Computed values

crystal; space group; system; theory; result
HfTa2N; P4/nmm, #129; -; r2SCAN meta-GGA; density of states within about 0.2 eV of the Fermi level 0.624 states/eV per atom
Sc2AgGa3; Pmm2, #25; at 4 GPa; r2SCAN meta-GGA; density of states within about 0.2 eV of the Fermi level 0.501 states/eV per atom
Ni3In2Ge; P6/mmm, #191; -; DFT-LDA; density of states within about 0.2 eV of the Fermi level 0.574 states/eV per atom
IrB2; Pmmn; -; DFT (PBEsol); "density of states within about 0.2 eV of the Fermi level 0.273 states/eV per atom; shear modulus (Hill average) 105.6 GPa; Young's modulus (Hill average) 282.9 GPa; Poisson's ratio (Hill average) 0.340; longitudinal speed of sound in a polycrystal 5.881 km/s; transverse speed of sound in a polycrystal 2.896 km/s"
ZrVW2; P4/mmm, #123; -; HSE06 hybrid DFT; "density of states within about 0.2 eV of the Fermi level 0.978 states/eV per atom; mean Fermi velocity 4.918 10⁵ m/s; elastic constant C11 235.2 GPa; elastic constant C12 233.3 GPa; elastic constant C13 156.7 GPa; elastic constant C33 272.8 GPa"
Sc2Sn; P63/mmc, #194; -; r2SCAN meta-GGA; density of states within about 0.2 eV of the Fermi level 1.424 states/eV per atom
Ta6AlSn; Pm-3, #200; -; BEEF-vdW; density of states within about 0.2 eV of the Fermi level 1.347 states/eV per atom
HfTi2Te6; P-31m, #162; -; DFT-LDA; density of states within about 0.2 eV of the Fermi level 0.470 states/eV per atom
Y3Ge2; R-3m; -; HSE06+D3(BJ); "density of states within about 0.2 eV of the Fermi level 0.912 states/eV per atom; elastic constant C11 81.04 GPa; elastic constant C12 26.94 GPa; elastic constant C13 24.17 GPa; elastic constant C33 26.94 GPa; elastic constant C44 -2.42 GPa"
W6SiAs; Pm-3, #200; -; HSE06 hybrid DFT; density of states within about 0.2 eV of the Fermi level 0.397 states/eV per atom
LaCoGe3; I4mm; -; r²SCAN+rVV10; density of states within about 0.2 eV of the Fermi level 0.351 states/eV per atom
NiAu4Cd; P4/mmm, #123; -; HSE06 hybrid DFT; density of states within about 0.2 eV of the Fermi level 0.324 states/eV per atom
Ca2IrO3; Immm, #71; -; HSE06 hybrid DFT; density of states within about 0.2 eV of the Fermi level 0.266 states/eV per atom
LaCo2B2; I4/mmm; -; r2SCAN meta-GGA; "density of states within about 0.2 eV of the Fermi level 0.409 states/eV per atom; Drude plasma energy (mean over directions) 3.822 eV; Drude plasma energy (in the basal plane) 3.581 eV; Drude plasma energy (along c) 4.264 eV; resistivity times mean free path, ρλ (mean over directions) 14.71 10⁻¹⁶ Ω m²; resistivity times mean free path, ρλ (in the basal plane) 16.49 10⁻¹⁶ Ω m²"
Cu3Ni; Pmm2, #25; on the lattice of Cu3Al; revTPSS; "density of states within about 0.2 eV of the Fermi level 0.482 states/eV per atom; mean Fermi velocity 4.654 10⁵ m/s"
Pd3In2; P-3m1, #164; -; r2SCAN meta-GGA; "density of states within about 0.2 eV of the Fermi level 0.444 states/eV per atom; Drude plasma energy (mean over directions) 6.702 eV; Drude plasma energy (in the basal plane) 6.855 eV; Drude plasma energy (along c) 6.385 eV; resistivity times mean free path, ρλ (mean over directions) 10.17 10⁻¹⁶ Ω m²; resistivity times mean free path, ρλ (in the basal plane) 9.552 10⁻¹⁶ Ω m²"